Computed values

We ran rev-vdW-DF2 with spin-orbit coupling on a stack of α-In2Se3-type In2S3 (fourfold side up), α-In2Se3-type In2S3 (fourfold side down) and α-In2Se3-type In2S3 (fourfold side up) (bottom to top) in AcBbA BcCaB CbAaC stacking (registry given bottom first, anions in caps) (remark: not checked against measurements) and found that its VB maximum position w.r.t. the vacuum above the slab (at 0.41 of the Γ→K segment) is -5.629 eV, its layer-projected weight of the valence band maximum (VBM) on layer 1 from the bottom is 0.00 %, its layer-projected weight of the valence band maximum (VBM) on layer 2 from the bottom is 50 %, its layer-projected weight of the valence band maximum (VBM) on layer 3 from the bottom is 49 %, its E_CBM(Γ) − E_vac (top side) is -4.868 eV and its contribution of layer 1 from the bottom to the conduction band minimum is 37 %.

When the reaction Si-C + NH3 → Si-NH2 + H-C of one molecule with one Si-C bond in SiOCN glass (H atomic fraction 11%, model stoichiometry Si40O40N18C10H14) (at one 1.98 Å bond picked for a low transition state and for a low product, with the attacked Si bonded to 2 O, 1 N and 1 C, and the leaving C to 2 H and 2 Si at angles of 97°, 109° and 140° to the bond) is calculated with r²SCAN+rVV10 (remark: the glass is a bond-switching model; rough, as the saddle's unstable mode wasn't resolved), the ZPE correction to the barrier measured from the separated reactants (free gas and empty glass) is 0.09 eV.

When the reaction ScCp2Cl* + AlCl3* → ScCp2* + AlCl4* on Al/Sc-terminated Al3Sc(111) is calculated with optB88-vdW//rev-vdW-DF2 (remark: the same calculation in rev-vdW-DF2 missed its lab check; further bonds break past the saddle; the top lies below the separated reactants or products), the E_a relative to separately adsorbed reactants is 0.46 eV.

When the reaction Ru(Me-amd)2(CO)2* → Ru(Me-amd)(CO)2* + Me-amd* on Al-terminated RuAl(100) (Me-amd: N,N'-dimethylacetamidinate) is calculated with r²SCAN+rVV10//rev-vdW-DF2 (remark: this method puts whole depositions too far uphill), the ΔE_r (each adsorbed species calculated separately) is -3.81 eV.

We ran transition-state theory on PBEsol with r²SCAN+rVV10's prefactor on a single Co adatom on bare α-quartz SiO2(0001), closed by siloxane bridges (remark: the same calculation in r2SCAN+rVV10 missed its lab check on barriers; only a scale, as the barrier is under 3 kT) and found that its Γ_hop per path in the second easiest direction at 250 °C is 3.9e+11 s⁻¹ and its Γ_hop per path in the second easiest direction at 400 °C is 6.5e+11 s⁻¹.

When an H atom (neighbours In at 1.77 Å (which has 4 O); nearest O at 2.56 and 2.58 Å) at interstitial H (charge -1; as H on metal; nearest metals In at 1.8 Å, In at 2.5 Å, In at 2.9 Å, Zn at 3.3 Å and Zn at 3.5 Å) in amorphous In-Ga-Zn oxide (In:Ga:Zn = 4:1:1) is calculated with HSE06 on r²SCAN geometries (remark: such values missed their lab check, which had only other elements; a learned potential made the glass; usually not the lowest form at this charge; includes a lasting rearrangement of the glass), the C_Q(²H) is 0.058 MHz and the EFG tensor asymmetry is 0.04.

When an inhibitor layer of ethanol (bound by EtOH → C2H5O* + H*, opening a bond of the surface) on a-Si3N4 surface bearing 4.3 NH2 groups and 4.3 NH groups per nm² (supercell area of 1.16 nm²) is calculated with HSE06-D3(BJ)//r²SCAN+rVV10 (remark: r2SCAN+rVV10 missed its lab check on layers' densities and losses; one more molecule would fit; one patch of a glass that a learned potential made; sensitive to the site; the slab has a lower form; this layer may not form), the reaction energy per additional molecule on increasing the coverage from 0.9 to 1.7 nm⁻² is -1.34 eV and the reaction energy per additional molecule on increasing the coverage from 1.7 to 2.6 nm⁻² is -0.84 eV.

We ran transition-state theory on optB88-vdW//r²SCAN+rVV10 (no better than guessing on published processes) on the initial uptake of HfCl4 after the inhibitor 3-hexyne (100 Pa; a full layer wherever it stays) on clean (001) surface of C54-phase TiSi2 compared with an amorphous SiO2 surface bearing 4.1 OH/nm² (p_precursor = 10 Pa) (remark: r2SCAN+rVV10 missed its lab check on sticking probabilities; first steps on ideal surfaces, not a film's selectivity; one patch of a glass that a learned potential made; the limits are for a further step that takes 1 s or no time; the slab has a lower form; this approach missed its lab check on selectivity; uptake on TiSi2(001) is rough) and found that its log₁₀ of uptake rate on TiSi2(001) over SiO2 (lower limit, 150 °C) is -26.8, its log₁₀ of uptake rate on TiSi2(001) over SiO2 (lower limit, 250 °C) is -25.1, its log₁₀ of uptake rate on TiSi2(001) over SiO2 (lower limit, 350 °C) is -23.8, its upper limit of log10 of the uptake rate on TiSi2(001) over that on SiO2 at 150 °C is -15.7, its upper limit of log10 of the uptake rate on TiSi2(001) over that on SiO2 at 250 °C is -13.6 and its upper limit of log10 of the uptake rate on TiSi2(001) over that on SiO2 at 350 °C is -12.0.

When the reaction Pt(CH3)2(cod)(g) + 2 SiH3Cl(g) → PtSi(s) + SiCl2(g) + 4 C2H2(g) + 5 H2(g) + 2 CH3(g) (cod: 1,5-cyclooctadiene) is calculated with ωB97M(2) with measured sublimation enthalpies and rev-vdW-DF2's formation energy of the solid (remark: the same calculation in ωB97M-V missed its lab check), the ΔH_298K for the reaction is 11.61 eV.

When electron attachment to an isolated Ge(NCO)4 molecule with dissociation into neutral Ge(NCO)3 and the NCO⁻ anion is calculated with PBE0-D3(BJ)//ωB97X-D3(BJ) (remark: not checked against measurements), the thermodynamic energy threshold E_thr at 0 K is 0.60 eV.

When Mo(NH2)(CO)/β-Mo2N(001) (mixed Mo/N termination) is calculated with rev-vdW-DF2 (remark: this method missed its lab check), the E_f [Mo(s)/CH4(g)/H2O(g)/NH3(g)/H2(g) references] is 0.89 eV.

We ran ωB97X-D3(BJ) on the transition state of the gas-phase reaction HfI4 + Si(OCH3)(OSiH3)3 → Hf(CH3O)I3 + SiI(OSiH3)3 (singlet path; second reactant: a molecular model of a methoxy group; surface modeled: silica) (remark: another of the model's groups binds in the highest saddle, which may lie too low) and found that its Hf···I separation in the bond undergoing cleavage is 2.95 Å, its order of the breaking hafnium-iodine bond from Mayer analysis is 0.59, its Si···O separation in the bond undergoing cleavage is 1.76 Å, its order of the breaking silicon-oxygen bond from Mayer analysis is 0.80, its incipient Hf–O bond distance is 2.17 Å and its Mayer bond order (MBO) of the Hf–O bond being formed is 0.49.